Calculated properties

Within PBEsol, the band of the O-H stretch of weakly hydrogen-bonded OH bonded to Si (the lower in wavenumber of 2 such; one mode per cell) at the reacting site after the step O-H* + HfBr4 → O-HfBr3* + HBr on low-cristobalite SiO2(101) (single-silanol coverage: 4.9 nm⁻²) (1.6 nm² cell) (remark: the product may have lower forms) is found to have a mean length of the stretching bonds of 0.986 Å. Within rev-vdW-DF2, the band of the Ge-H stretch of GeH3 bonded to Si (mixed with the Si-H stretch of SiH bonded to three Si; one mode per cell) at the reacting site before the step GeH3* → GeH* + H2(g) (at two bonded surface atoms (Si-GeH3 and Si-H)) on otherwise H-covered Si(110) (1.3 nm² cell) is found to have a mean length of the stretching bonds of 1.536 Å. The band of the N-H stretch of weakly hydrogen-bonded NH bonded to two Si (one mode per cell) on amorphous Si3N4 with 4.3 NH2 and 4.3 NH per nm² (1.2 nm² cell) was studied in r²SCAN+rVV10 (remark: one small patch, and a learned potential made the glass), where its mean length of the stretching bonds equals 1.015 Å, its Cartesian force constant between the bond's two atoms (along the bond) equals 40.4 eV/Å², its share of the named motion in the band equals 80 % and its hydrogen-bond length from H to N equals 2.26 Å.